Simulation summary

| Crystal | System | Functional | Remark | Zinc-67 quadrupolar coupling C_Q [MHz] |
|---|---|---|---|---|
| amorphous InGaZnO4 | Zn atom (bonded to 3 O and 1 H; to 4 O without the defect; 1.65 Å from the defect) at an O vacancy holding one H (charge -1; as H on metal; the missing O was bonded to 3 In and 1 Zn; nearest metals Zn at 1.6 Å, In at 2.0 Å, In at 2.3 Å, In at 2.5 Å and Ga at 3.6 Å) | LAK on r²SCAN geometries | such values missed their lab check; a learned potential made the glass; metals trap two of the electrons, and in HSE06 such forms are almost never as stable as charge +1 | 11.5 |